self-trapped holes (a peroxide at charge +2) in amorphous In-Ga oxide (In:Ga = 2:1), on atoms within a few Å of an O site at the top of the valence band, originally bonded to In at 2.14 Å, In at 2.19 Å, In at 2.20 Å, In at 2.27 Å, Fermi level at the conduction band minimum, against the perfect film | DD-PBE0 (remark: a learned potential made the glass; not checked against measurements, and a related check on crystals missed; a single hole may be bound too weakly; one site in one model) | formation energy in charge state +1: 1.87 eV
interstitial O in non-crystalline InGaZnO4, at a site where it rests at charge 0 as a peroxide ion, with O bonded to Ga at 1.88 Å, Zn at 1.98 Å, and O bonded to Zn at 2.02 Å, In at 2.45 Å, Fermi level at the conduction band minimum, against ½O2 | DD-PBE0 (remark: a learned potential made the glass; not checked against measurements, and a related check on crystals missed; a single hole may be bound too weakly; one site in one model; includes a lasting rearrangement of the glass) | formation energy in charge state -1: -0.37 eV
interstitial Cl in non-crystalline In2O3, mean across sites, EF at CBM, reservoir ½Cl2 | DFT (r2SCAN) (remark: a learned potential made the glass; not checked against measurements) | formation energy in charge state -1: -0.39 eV
substitutional Cl at the O site in a-InGaZnO with In:Ga:Zn = 1:3:2, O site, d(O–Ga) = 1.84, 1.85 Å and d(O–Zn) = 1.99 Å in the pristine structure, EF = E_CBM, chemical potentials from ½Cl2 and ½O2 | DD-PBE0 (remark: a learned potential made the glass; not checked against measurements; one site in one model; includes a lasting rearrangement of the glass) | formation energy in charge state -1: 2.29 eV
CH3CCH2 adsorbed on Al-terminated γ-TiAl(110) | r²SCAN+rVV10//rev-vdW-DF2 (remark: the same calculation in rev-vdW-DF2 missed its lab check; the slab's lower magnetic state isn't used) | energy of formation from CH4(g) and H2(g): 2.86 eV
CHCCHCHCC adsorbed on the Mo (111) facet | rev-vdW-DF2 (remark: this method missed its lab check) | energy of formation from CH4(g) and H2(g): 4.39 eV
SiClI2 adsorbed on Si-terminated t-WSi2(112) | r²SCAN+rVV10//rev-vdW-DF2 (remark: the same calculation in rev-vdW-DF2 missed its lab check) | E_form using HCl, SiH4, HI and H2 gases as references: -3.73 eV
atomic Si adsorbed on Si-terminated Mo5Si3(110) | rev-vdW-DF2 (remark: this method missed its lab check) | energy of formation from SiH4(g) and H2(g): -0.01 eV